| compound | system | functional | remark | result |
|---|---|---|---|---|
| single Sn atom adsorbed on Ru(10-10) | - | transition-state theory on r²SCAN+rVV10 with PBEsol's prefactor | this method missed its lab check on barriers; the slab's magnetism may be an artefact | site-to-site jump frequency per path along the easiest direction at 25 °C 2.2e+07 s⁻¹; site-to-site jump frequency per path along the easiest direction at 100 °C 2.4e+08 s⁻¹; site-to-site jump frequency per path along the easiest direction at 250 °C 3.6e+09 s⁻¹; site-to-site jump frequency per path along the easiest direction at 400 °C 1.6e+10 s⁻¹ |
| amorphous Ta2O5 with OH (rearranged, 6.3 HCl adsorbed per nm²) | reaction HCl(g) → HCl(surface, split or whole), 1.27 nm² supercell | RPBE//r²SCAN+rVV10 | not checked against measurements; a rebuilt layer, which a real surface needn't reach; one patch of a glass that a learned potential made; the starting surface has a lower form | coverage-averaged reaction energy, 0 → this coverage -0.33 eV; avg. reaction energy, initial coverage 4.7 nm⁻², final coverage as stated 0.08 eV |
| the aqueous cleavage of the Ti-O bond of Ti(OH)3-OTi(OH)3 (a cluster model of TiO2) by H3PO4 | no further explicit waters, etchant at 1 mol/L, a path on which the metal first binds the new group | LC-ωPBE-D3(BJ)/SMD//B3LYP-D4 | this method missed its lab check; includes the metal's uptake of water; the metal may hold too few waters; forms with a further bridge, which can be much lower, were left out | free energy of the pre-reaction complex with respect to the isolated reactants at 25 °C -16.3 kJ mol⁻¹; activation free energy from the separated reactants to the first transition state (Ti–O bond formation) at 25 °C -8.2 kJ mol⁻¹; G_rel of the 1st intermediate (intact bond, new metal-bound group other than H2O, T = 25 °C, referenced to separated reactants) -38.0 kJ mol⁻¹; Gibbs free energy of TS2 (Ti–O bond formation) relative to the separated reactants at 25 °C -25.5 kJ mol⁻¹; Gibbs free energy change at 25 °C from the separated reactants to the second intermediate, with the bond intact and a new non-water ligand on the metal center -39.5 kJ mol⁻¹; Gibbs energy ΔG of the Ti–O bond-breaking transition state TS3 at 25 °C referenced to infinitely separated reactants 11.8 kJ mol⁻¹ |
| SiO2(101) (α-cristobalite, 4.9 single silanols/nm²) | band of the O-H stretch of weakly hydrogen-bonded OH bonded to Si (the lower in wavenumber of 2 such; one mode per cell) at the reacting site before the step In-O-H* + HfCl4 → In-O-HfCl3* + HCl (earlier: InMe3 binds at O-H and loses Me as CH4, then H2O replaces the grafted group's Me with OH, releasing CH4 (twice)), 1.6 nm² surface cell | rev-vdW-DF2 | such values missed their lab check in r2SCAN+rVV10 | harmonic frequency ω 3562 cm^-1 |
| the reaction Ta(CH3)3Cl2* → Ta(CH3)2Cl2* + CH3* on Al-terminated Al3Ta(110) precovered with 3.6 CH3CH(CH2)CH3 per nm² | 1.4 nm² cell | harmonic transition-state theory on r²SCAN+rVV10//rev-vdW-DF2 | the same calculation in rev-vdW-DF2 missed its lab check on clean surfaces' barriers; may be too fast, as any rise to the separated fragments isn't counted; DFT didn't follow the whole path | log10 k_fwd (s⁻¹) at 200 °C -0.3; log10 k_fwd (s⁻¹) at 300 °C 1.8; log10 k_fwd (s⁻¹) at 400 °C 3.3; log10(s_r) at 300 °C, with s_r the reactive sticking coefficient without blocking by the layer -11.7 |
| a-In-Ga-Zn-O (In:Ga:Zn = 2:1:3) containing an H_i defect | 162-atom supercell, sample 7 | r²SCAN + transition-state theory | a learned potential made the glass; not checked against measurements | H/D diffusivity ratio, D_H/D_D, at 100 °C 2.1; H/D diffusivity ratio, D_H/D_D, at 200 °C 1.8; H/D diffusivity ratio, D_H/D_D, at 300 °C 1.7; H/D diffusivity ratio, D_H/D_D, at 400 °C 1.6 |
| a-InZnO (In:Zn = 1:3) | O atom (neighbours Zn at 1.95 Å (which has 4 O), Zn at 2.01 Å (4 O), Zn at 2.02 Å (4 O), In at 2.28 Å (6 O)), melt-quench model no. 5, without defects, 1 eV smearing, energy calibration from the experimental ZnO peak position | r²SCAN with a full core hole | not checked against measurements; a learned potential made the glass | maximum cross-section σ_max of the 1st of 3 O K-edge absorption peaks 1.12 Mb; cross section at the 2nd of 3 maxima in the O K-edge NEXAFS 0.66 Mb; O K-edge XANES intensity at the top of peak 3 of 3 (as a cross section) 0.40 Mb |
| bare TiN(100) | O atom (bonded to C, and to Ti of the surface) of intact adsorbed COS, coverage 0.86 per nm² | RPBE ΔSCF on r²SCAN+rVV10 geometries | its lab check passed, but had no case like this | O 1s binding energy (referenced to the Fermi level, calibrated to one measured line) 531.24 eV |